First-principles data

According to r2SCAN+rVV10, As2 Ba1 Ca1 Mg1 (space group Cmc2_1) (T = 600 K) has a cutoff frequency for 50% of the phonon heat transport in 100 nm grains of 51 1/cm and a cutoff frequency for 90% of the phonon heat transport in 100 nm grains of 135 1/cm.